Q: What does HSE06 on r²SCAN+rVV10 geometries give for monoclinic P21/c HfO2 (pinned to the (101) surface mesh of the polar phase at -1% biaxial strain, own lowest-energy film orientation) (remark: not checked against measurements; the monoclinic phase is strongly distorted)?
A: The theoretical VBM–CBM gap is 6.37 eV.